Calculated properties

When a (01-11)-oriented surface of CaZn$_2$N$_2$ (P-3m1, #164) is calculated with DFT-r2SCAN, the surface energy is 1.17 J/m².
When BiReO$_4$ (Cmcm, #63) is calculated with DFT-r2SCAN, the width of the clear window above the lowest plasmon is 0.98 eV, the width of the hyperbolic range of photon energy is 0.90 eV, the chroma C* is 25, the lightness L* is 67, the redness a* is 3 and the yellowness b* is 25.
We ran Ziman's formula (on r2SCAN's electron-phonon coupling, with PBEsol's spin-orbit correction) on SbTe5 (P2/m) and found that its rise of the phonon-limited resistivity with temperature at 300 K in r2SCAN, with any correction for spin-orbit coupling is 0.341 % per K.
We ran r2SCAN+rVV10 on ordered Mg$_{0.8}$Zn$_{0.2}$Se (I-4, #82) and found that its density is 3.66 g/cm³, its energy above competing phases is 27 meV/atom and its cohesive energy is 3.56 eV/atom.
When RhBe (Pm-3m) is calculated with DFT-PBEsol, the shear modulus is 115 GPa and the Young's modulus is 296 GPa.
When lutetium oxybromide (LuOBr) (P4/nmm, #129) is calculated with Boltzmann equation in r2SCAN+rVV10, the share of the lattice thermal conductivity that is tunnelling between modes in r2SCAN with dispersion forces at 300 K is 2.00 %, the ratio of the lattice thermal conductivity in r2SCAN with dispersion forces at 300 K in the best direction to that in the worst is 10.45, the lattice thermal conductivity in r2SCAN with dispersion forces at 300 K in the worst direction is 0.74 W/(m K), the mean width of the phonons, as a share of their frequency, in r2SCAN with dispersion forces at 300 K is 1.87 % and the mean lattice thermal conductivity in r2SCAN (with dispersion forces for layers and chains) at 300 K is 5.43 W/(m K).
We ran DFT-r2SCAN on Cu$_2$HgGeTeS$_3$ (Cm, #8) and found that its lattice thermal conductivity in its best direction at 300 K by the Boltzmann equation in r2SCAN is 1.45 W/(m K).
We ran DFT-r2SCAN on CuMnGaSe3 (Cm) and found that its volume is 22.9 Å³ per atom.